O vacancy near the interface of monoclinic ZrO2(001) on amorphous SiO2, a-SiO2 side, 0.6 Å from interface 2, local coordination 1 Si + 1 Zr by HSE06 (remark: one site in one model) => total spin magnetisation in charge state +1 1 μB, shortest Si–Zr separation across the vacancy, charge state +1 3.73 Å, Hirshfeld spin moment of the Si atom carrying the most spin, charge state +1 0.56 μB
Pca2₁ ZrO2 with Sc on 9.38% and V on 9.38% of the cation sites, σ = 0, Zr26Sc3V3O64 SQS (one configuration), homogeneous P reversal through P4_2/nmc by r²SCAN+rVV10 => average volume per cation in the transition-state structure 33.42 Å^3, calculated band gap E_g (at the transition state) 2.34 eV
gas-phase oxidative addition Mo(EtCp)2 + H2 → MoH2(EtCp)2 by PBE0-D3(BJ)//ωB97X-D3(BJ) (remark: the same calculation in ωB97M-V missed its lab check on activation energies) => enthalpic barrier at 298 K from infinitely separated reactants along the triplet reaction path 65.5 kJ mol⁻¹
interstitial H atom near the interface of a GeO2 layer on Ge(111), z = 1.2 Å into a-GeO2 (z = 0 at interface 1), nearest bonded atoms 1 O at q = +1 and 1 O at q = -1 by TASK (remark: one site in one model; the H stays a proton, with its electrons on the stack's own atoms; the same calculation in HSE06 missed its lab check) => effective correlation energy U_eff at charge state 0 -0.01 eV
CHCCH(O)CHCCH adsorbed on Rh(100) by optB88-vdW//rev-vdW-DF2 (remark: the same calculation in rev-vdW-DF2 missed its lab check) => E_f [CH4(g)/H2O(g)/H2(g) reference] 5.88 eV
As-terminated In0.5Ga0.5As(001)/Al2O3 heterostructure, O vacancy (charge 0; 1.0 Å into the amorphous Al2O3 from the interface; nearest its centre are As at 1.1 Å, Al at 1.8 Å and Al at 2.1 Å) in a stack by PBEsol on HSE06 geometries (remark: atoms' shifts narrowly missed their lab check; one small model of the interface; the alloy is an ordered stand-in; includes a wider rearrangement of the stack) => Al 2p ΔBE due to the defect (initial state, single atom, r = 3.6 Å from the defect centre) -0.15 eV, O 1s ΔBE due to the defect (initial state, single atom, r = 3.9 Å from the defect centre) 0.13 eV, As 3d ΔBE due to the defect (initial state, single atom, r = 3.9 Å from the defect centre) -0.26 eV, O 1s ΔBE due to the defect (initial state, single atom, r = 4.0 Å from the defect centre) -0.08 eV, Al 2p ΔBE due to the defect (initial state, single atom, r = 4.1 Å from the defect centre) -0.08 eV
carbon [Fd-3m], sulfur-magnesium pair (S(C)–Mg(C)), charge -1, spin 1/2, about Cs symmetry, nucleus: Mg with 9 C at 1.80 to 2.34 Å and 1 S at 2.12 Å, part of the defect, 2.12 Å from the atom with the most spin by HSE06 (remark: this charge is never the stable one; probably depends on the cell's size) => ²⁵Mg quadrupolar coupling constant C_Q 33.0 MHz, quadrupole asymmetry parameter 0.06, spin density integrated over the atom's Voronoi cell 0.002 electrons, l = 1 component of the spin population in the atom's PAW sphere -0.001 electrons, d-orbital spin population in the atom's PAW sphere 0.001 electrons
Cu2O [Pn-3m], Zn on Cu's site next to a vacancy of Cu, in its lowest form at each charge by DD-r²SCAN (remark: not checked against measurements) => defect relaxation volume for q = 0 -18.9 Å^3, lowest (most negative or least positive) strain derivative of the formation energy among defect orientations, (001) biaxial tension, q = 0 12 meV/%, maximum dE_f/dε over defect orientations for biaxial tensile strain in the (001) plane, charge state 0 89 meV/%, rate of change of the formation energy with uniaxial-stress tensile strain along [110], q = 0, lowest value over orientations -6 meV/%, highest slope of formation energy vs. tensile strain among defect orientations, uniaxial stress along [110], charge 0 56 meV/%
sinoite (disilicon dinitride oxide), boron-boron pair (B(Si)–B(Si)), charge -1, spin 1/2, about C1 symmetry, nucleus: N with 2 B at 1.68 to 1.69 Å and 1 Si at 1.79 Å, with the most spin by HSE06 => ¹⁴N isotropic hyperfine coupling constant 35.0 MHz, ¹⁴N dipolar HFCC A_dip (A∥ = A_iso + 2A_dip) 40.7 MHz, C_Q(¹⁴N) 4.01 MHz, quadrupole asymmetry parameter 0.08, spin density integrated over the atom's Voronoi cell 0.857 electrons, s-projected spin magnetization within the atom's PAW sphere 0.023 electrons
loss of one H atom from adsorbed Si2H6 to the Ru(0001) surface, leaving SiH3SiH2* and H*, at a fluorine precoverage of 11.8 atoms per nm², 1.02 nm² of surface per periodic cell by harmonic transition-state theory on rev-vdW-DF2 (remark: this method missed its lab check on clean surfaces' barriers; it may split as it lands; the barrier may be too high, as the path starts above the reactants' lowest state; an earlier saddle may be higher) => log10 k_fwd (s⁻¹) at 200 °C 5.5, log10 k_fwd (s⁻¹) at 300 °C 7.0, log10 k_fwd (s⁻¹) at 400 °C 8.1
TiCl4·THF(g) → TiCl3·THF(g) + Cl(g), thf: tetrahydrofuran by ωB97M-V//ωB97X-D3(BJ) (remark: not checked against measurements) => bond dissociation energy at 0 K 2.85 eV
(10-10) surface of GaN, capped with one OH per top-layer Ga and one H per top-layer N, after uptake of 2.0 HF per nm², removal of one surface atom as NH3(g), simulation cell with a 0.99 nm² cross-section parallel to the surface by HSE06//r²SCAN+rVV10 (remark: not checked against measurements; a rebuilt layer, which a real surface needn't reach; an upper bound) => removal energy of the most easily removed site found, with surface species providing any ligands 0.52 eV
N2O on CH2CHCHCH2-precovered Mo(110) (1.8 CH2CHCHCH2/nm²), 1.12 nm² of surface per periodic cell by optB88-vdW//rev-vdW-DF2 (remark: the same calculation in rev-vdW-DF2 missed its lab check on clean surfaces; the layer rearranges into a higher form than its reference, and a lower one may exist; an adsorbed state may be short-lived; it may split as it lands; the layer has a lower arrangement that the search missed) => E_ads (negative if bound) -2.96 eV
4H-silicon carbide, chlorine dopant on a carbon site (Cl(C)), 4H, hex. C site, net charge -1, 1E+20 defects/cc, 300 K, relaxation-time approx., excl. free-carrier scattering by r²SCAN + T-matrix and Boltzmann transport (remark: this method missed its lab check on dopants that give free carriers; the defect's scattering is probably a little low) => phonon frequency at 50% cumulative lattice thermal conductivity 2.6 THz, phonon mean free path at 50% cumulative thermal conductivity 1700 nm
pseudomorphic Al0.25Ga0.75N on GaN(0001), added O atom (bonded to 4 Ga at 2.03 to 2.06 Å; 1.6 Å into the GaN from the interface at the Ga face (0001) of GaN) at an N vacancy with added O (charge +1; 1.6 Å into the GaN from the interface at the Ga face (0001) of GaN) in a stack by HSE06 (remark: one small model of the interface; the alloy is an ordered stand-in) => ground-state intrinsic atomic orbital (IAO) charge on the oxygen atom -0.70 e
short-circuited metal-insulator-metal stack of Pt(110), monoclinic P21/c HfO2(001) and Pt(110), 8 cation planes, film clamped to the polar phase's lattice, twofold axis a along the polar phase's long axis, fcc Pt strained to the film, abrupt single-domain model by r²SCAN+rVV10 (remark: the same calculation in HSE06 missed its lab check; the electrode is strained by up to 6.2%; an electrode reconstructed) => Φ_Bn averaged over both interfaces 2.25 eV, two-interface average hole barrier Φ_h 2.38 eV
O vacancy near the interface of amorphous HfO2 on one-layer WSe2, 4-coordinated site (all Hf) in amorphous HfO2, 4.6 Å away from interface 1 by HISS (remark: one site in one model; one charge is only metastable; a lower structure may be missing; the same calculation in HSE06 missed its lab check) => thermodynamic charge transition level ε(+2/+1) relative to the valence band maximum of monolayer WSe2 2.01 eV, thermodynamic charge transition level ε(+2/0) relative to the valence band maximum of monolayer WSe2 1.84 eV
bare NiAl(110) surface, C atom (bonded to 3 H and N; one of 8 alike) of intact adsorbed Hf(NMe2)4, adsorbed at a surface density of 1.08 × 10¹⁴ per cm² by r²SCAN ΔSCF on r²SCAN+rVV10 geometries (remark: not checked against measurements) => core-level C 1s binding-energy shift (relative to C bonded to 3 H and N in gaseous Hf(NMe2)4, a mean over 8 such atoms, after adding the adsorbate-free surface's work function) -0.75 eV, initial-state part of the C 1s shift (relative to C bonded to 3 H and N in gaseous Hf(NMe2)4, a mean over 8 such atoms, after adding the adsorbate-free surface's work function) 1.18 eV, final-state (screening) part of the C 1s shift (relative to C bonded to 3 H and N in gaseous Hf(NMe2)4, a mean over 8 such atoms, after adding the adsorbate-free surface's work function) -1.93 eV
Zn_5 cluster on the clean RuAl(110) surface, most stable cluster geometry obtained, surface reaction not included by r²SCAN+rVV10 (remark: this method missed its lab check; a larger cell may hold a lower, longer shape; the program warned about an electronic state; the slab's magnetism may be an artefact) => detachment energy of one atom to an isolated adatom 0.38 eV
Ge(110) with H termination away from the reaction site, reaction B(CH3)3(g) → B(CH3)2* + CH3* (dissociative adsorption) at two bonded surface atoms (bare Ge and bare Ge), cell cross-section 1.36 nm² parallel to the surface by HSE06-D3(BJ)//r²SCAN+rVV10 (remark: not checked against measurements) => adsorption energy of the reactant before it reacts (negative values mean binding) -0.46 eV, reaction energy ΔE, separated reactants → product -1.29 eV
amorphous In-Ga-Zn oxide (In:Ga:Zn = 2:1:3), Ga atom (bonded to 4 O; 2.98 Å from the defect) at interstitial H (charge -1; as H on metal; nearest metals Zn at 1.7 Å, Ga at 1.8 Å, In at 2.6 Å, Ga at 3.0 Å and Zn at 3.0 Å) by r²SCAN (remark: not checked against measurements; a learned potential made the glass; usually not the lowest form at this charge; without the cell's charged background, about 0.2 eV higher per unit of positive charge; with the core hole its sign may differ) => initial-state contribution to the Ga 1s binding energy shift from the average over Ga atoms in the defect-free film 0.06 eV, initial-state Ga 1s core-level binding energy shift relative to the same atom in the defect-free structure -0.06 eV
Si-H oxidation in SiH(GeH3)2-H (SiGe model cluster) by CH3COOOH(aq), extra explicit H2O: 3, etchant: 1 mol/L, mechanism: one-step oxidation by ωB97M-V/C-PCM//B3LYP-D4 (remark: this method missed its lab check) => G_TS − G_reactants (separated reactants) for forming Si-O and H-O, breaking Si-H and O-O and transferring H, at 25 °C 152.7 kJ mol⁻¹
bulk diffusion of Cl in fcc Ir by RPBE (remark: the same calculation in r2SCAN missed its lab check) => migration barrier of the Cl_Ir–V_Ir complex 2.98 eV
α-aluminum oxide [R-3c], zirconium-calcium pair (Zr(Al)–Ca(Al)), global-minimum configuration found for each charge state by r²SCAN (remark: not checked against measurements) => E(−1/0) - E_VBM 5.79 eV, ∂(ε(0/-1) − E_VBM)/∂P 15 meV/GPa, d(E_C − E_T)/dp, 0/-1 level 35 meV/GPa
amorphous oxide of Ga and Zn in the atomic ratio 1:5, O atom (bonded to 1 Ga and 2 Zn; 2.76 Å from the defect) at an O vacancy (charge +2; the missing O was bonded to 2 Ga and 1 Zn; nearest metals Ga at 2.1 Å, Zn at 2.6 Å, Zn at 3.0 Å, Ga at 3.3 Å and Zn at 3.4 Å) by HSE06 on r²SCAN geometries (remark: such values missed their lab check; a learned potential made the glass) => NQCC C_Q for ¹⁷O 6.68 MHz
substitutional C on the O site near the amorphous Al2O3/bixbyite In2O3(001) interface, 0.4 Å into the a-Al2O3 from interface 1 by r²SCAN (remark: one site in one model; shallow levels aren't counted; the defect moves or rebonds away from this site; includes a wider rearrangement of the stack) => thermodynamically stable charge state q at E_F = E_v of bixbyite In2O3 6 e, stable defect charge at E_F − E_VBM = E_g in bixbyite In2O3 4 e
bixbyite indium(III) oxide [Ia-3], lead dopant on an indium site (Pb(In)), indium site of C2 point symmetry, defect with charge +1 e by r²SCAN => distance between Pb and its 2 nearest O neighbours 2.14 Å, k_stretch(Pb–O) for the 2 nearest O atoms 8.1 eV/Å², d(Pb–O) for the 3rd–4th nearest O atoms 2.21 Å, k_stretch(Pb–O) for the 3rd–4th nearest O 5.3 eV/Å², d(Pb–O) for the 5th–6th nearest O atoms 2.23 Å, k_stretch(Pb–O) for the 5th–6th nearest O 4.8 eV/Å²
SiH4(ads) → SiH3(ads) + H(ads) on Si-terminated NbSi2(10-12), CH3O-precovered at 7.8 nm⁻², 1.53 nm² of surface per periodic cell by r²SCAN+rVV10//rev-vdW-DF2 (remark: the same calculation in rev-vdW-DF2 missed its lab check on clean surfaces' barriers; the surface itself rearranges; the layer rearranges into a higher form than its reference, and a lower one may exist; no saddle was found on the path; it binds differently on the clean surface) => coverage-induced shift of the proposed path's energy maximum (vs. clean surface, gas-phase reference) 1.23 eV
P substituting for Si at the coincidence interface between O-terminated α-quartz SiO2(0001) and B20 CoSi(001), A = 1.54 nm² per solute, coincidence lattice of 8:7 surface meshes, azimuthal rotation 0°, SiO2 strained by 2.9% and 1.8% by RPBE (remark: not checked against measurements; an idealized interface, with no sites tried inside the SiO2; the partner has distorted; the host has moments that may be an artifact; the interface was relaxed in a higher electronic state) => E_seg,min (from a substitutional site in bulk CoSi, negative if bound) -0.63 eV
the aqueous oxidation of the Si-Ge bond of SiH2(GeH3)-GeH3 (a cluster model of SiGe) by HO2⁻, 4 further explicit waters, etchant at 1 mol/L, multistep oxidation by LC-ωPBE-D3(BJ)/SMD//B3LYP-D4 (remark: this method missed its lab check; the change with temperature is unreliable; ωB97M-V's barriers for Ge and SiGe are far above those from measured etch rates) => log10 of the pseudo-first-order Eyring rate constant per bond in s⁻¹ at 80 °C and 1 mol/L etchant 0.4
zincblende gallium arsenide, tellurium-gallium pair (Te(As)–Ga(As)), charge 0, spin 1/2, about Cs symmetry, nucleus: Ga with 4 Ga at 2.38 to 2.56 Å, part of the defect and with the most spin by DD-PBE0 on HSE06 geometries => spin density integrated over the atom's Voronoi cell 0.220 electrons
gaseous W(CO)4(thf), name: tetracarbonyl(tetrahydrofuran)tungsten by ωB97M-V//ωB97X-D3(BJ) (remark: not checked against measurements; far from the other functionals) => AIE 6.79 eV